DFT results

We ran r²SCAN on S on Te's site at the Cd core of the 30° Shockley partial in CdTe (space group F-43m) (Burgers vector 1/6⟨112⟩, line along ⟨110⟩, glide plane (111), core structure: glide set, unreconstructed, one defect per 18.5 Å of line) and found that its distance from S to its nearest atom (in the bulk, charge 0) is 2.60 Å, its Löwdin charge of S (in the bulk, charge 0) is -1.10 e and its relaxation volume (in the bulk, charge 0) is -22.9 Å³.
We ran r²SCAN on S on N's site at the threading edge (a-type) dislocation in GaN (space group P63mc) (Burgers vector 1/3⟨11-20⟩, line along [0001], glide plane (1-100), core structure: 8 ring, one defect per 10.4 Å of line) and found that its distance from S to its nearest atom (at the core, charge +1) is 2.28 Å, its Löwdin charge of S (at the core, charge +1) is -0.10 e, its distance of its best site from the core's centre (charge +1) is 2.3 Å and its excess Voronoi volume of its best site in the clean core (charge +1) is 10.5 %.